DFT results

With HSEsol, we obtain for Be4TeSe3 [Pmn21] a magnetic moment per atom of 0.00 μ_B/atom.
With r²SCANh, we obtain for melilite-type Ca$_2$MgGe$_2$O$_7$ a magnetic moment per atom of 0.00 μ_B/atom.
With r²SCAN+rVV10, we obtain for Pb$_2$SI$_2$ [P$\bar{4}$m2] a magnetic moment per atom of 0.00 μ_B/atom.
Calculations on YbHgPb [P6$_3$/mmc] with r2SCAN yield a magnetic moment per atom of 0.00 μ_B/atom.
Calculations on Na$_2$Co$_5$O$_{10}$ [C2/m] with r²SCAN+U yield a magnetic moment per atom of 0.00 μ_B/atom.
Calculations on K$_3$SbO$_4$ [Pmn2$_1$] with r2SCAN yield a magnetic moment per atom of 0.00 μ_B/atom.
With r2SCAN, we obtain for NiCr2O4 [Fd-3m] a magnetic moment per atom of 0.00 μ_B/atom. In experiments on NiCr2O4 (Fd-3m), the saturation moment per atom is 0.0471 μB (spinel).
Calculations on BaSrPdF$_6$ [Aea2] with r2SCAN yield a magnetic moment per atom of 0.00 μ_B/atom.
With HSEsol, we obtain for Cs2NaP7 [Cm] a magnetic moment per atom of 0.00 μ_B/atom.
Calculations on CuAu3S2 [P-1] with r2SCAN yield a magnetic moment per atom of 0.00 μ_B/atom.
Calculations on Mg$_3$Au [P6$_3$cm] with r2SCAN yield a magnetic moment per atom of 0.00 μ_B/atom.
With r2SCAN, we obtain for CaAlH$_4$(BH$_4$) [P$\bar{4}$2m] a magnetic moment per atom of 0.00 μ_B/atom.
With r²SCAN+rVV10, we obtain for TlNbSe$_2$ [P$\bar{6}$m2] a magnetic moment per atom of 0.00 μ_B/atom.
With r2SCAN, we obtain for Cs2TlAgCl6 [Fm-3m] a magnetic moment per atom of 0.00 μ_B/atom.
With r2SCAN, we obtain for BaVF$_4$ [Cmc2$_1$] a magnetic moment per atom of 0.00 μ_B/atom.
With r²SCAN+U+rVV10, we obtain for K3Cr4F12 [R-3m] a magnetic moment per atom of 0.79 μ_B/atom.
Calculations on hollandite KIr$_4$O$_8$ [I4/m] with PBEsol yield a magnetic moment per atom of 0.00 μ_B/atom.
With r2SCAN, we obtain for CsPdRuF$_6$ [Imma] a magnetic moment per atom of 0.33 μ_B/atom.
Calculations on TiSnS$_3$ [C2/m] with r²SCAN+rVV10 yield a magnetic moment per atom of 0.00 μ_B/atom.
With r2SCAN, we obtain for V$_3$Be [Pm$\bar{3}$n] a magnetic moment per atom of 0.00 μ_B/atom.
Calculations on antimony(III) fluoride [R$\bar{3}$] with PBE yield a magnetic moment per atom of 0.00 μ_B/atom.
With r²SCANh, we obtain for NaNO [P$\bar{1}$] a magnetic moment per atom of 0.00 μ_B/atom.
With r²SCAN+rVV10, we obtain for Rb$_2$PdS$_6$ [Pccm] a magnetic moment per atom of 0.00 μ_B/atom.
With r2SCAN, we obtain for CrFeCo$_2$ [P4/mmm] a magnetic moment per atom of 0.46 μ_B/atom.